r²SCAN on HSE06 geometries predicts that C_{Al}-N_{O} in alpha-alumina (charge -1, spin 1/2, about C1 symmetry, nucleus: Al with 6 O at 1.75 to 2.12 Å, 3.15 Å from the atom with the most spin) (remark: this charge is never the stable one) has a ²⁷Al quadrupolar coupling constant of -7.89 MHz and an integrated spin magnetization in the atom's Voronoi volume of 0.007 electrons.